Computed values

Ge2Sb2Te3 (R-3m) was studied in r²SCAN+rVV10, where its energy of formation equals 0.00 eV/atom.
Within r²SCAN+rVV10, K2Na4O15Sr12 (I4/mmm, no. 139) is found to have an energy of formation of -2.54 eV/atom.
manganese aluminum (P-1, no. 2) was studied in DFT (r2SCAN), where its energy of formation equals -0.30 eV/atom. Measurements on MnAl (phase not stated) find a formation enthalpy of -43.4 kJ/mol.
AlAs2CuF2La4 (P63/mmc, no. 194) was studied in DFT (r2SCAN), where its energy of formation equals -2.01 eV/atom.
CaTh2N3F (R-3m) was studied in r²SCAN+rVV10, where its energy of formation equals -2.32 eV/atom.
C3Hg4Ti4 (P-3m1, no. 164) (no spin) was studied in DFT (r2SCAN), where its energy of formation equals -0.60 eV/atom.
Ti2Si2AsTe (P4/nmm) was studied in DFT (r2SCAN), where its energy of formation equals -0.65 eV/atom.
Within r²SCAN+rVV10, AgBi3 (Imm2, no. 44) is found to have an energy of formation of 0.16 eV/atom.